First-principles data

When an ordered monolayer of the sulfonic acid C8H18O3S (R-SO3H → RSO3* + ½ H2, R = octyl) on pristine Ta(110) is calculated with BEEF-vdW on rev-vdW-DF2 geometries (remark: not checked against measurements; a small difference, which magnifies errors), the reaction energy per additional molecule as coverage goes from 3.72 to 4.35 nm⁻² (negative if favourable) is -2.7 eV and the reaction energy per additional molecule as coverage goes from 4.35 to 5.21 nm⁻² (negative if favourable) is -1.0 eV.